{"compound": "a-HfO2 with an OH site density of 6.7 sites/nm²", "system": "trichloro(cyclopentadienyl)hafnium adsorbed on a full inhibitor layer of acetic acid (bound by AcOH + OH* → C2H3O2* + H2O; 6.7 per nm²), less one molecule per cell,, in-plane cell area 1.19 nm², pressure of the gas 10 Pa", "method": "transition-state theory on HSE06-D3(BJ)//r²SCAN+rVV10", "remark": "not checked against measurements; one patch of a glass that a learned potential made; with estimated vibrations", "log₁₀ of the equilibrium fractional surface coverage of the undissociated molecule at 250 °C, reactions excluded": -2.0}